clean GaAs(001)-c(4×4)β, neutral B atom on Ga's site, 1.28 nm² cell
functional: r²SCAN+rVV10
remark: this method missed its lab check
segregation energy from the ninth atomic layer to the third atomic layer (negative if favourable): -0.77 eV
segregation energy from the ninth atomic layer to the fifth atomic layer (negative if favourable): -0.07 eV
segregation energy from the ninth atomic layer to the seventh atomic layer (negative if favourable): -0.07 eV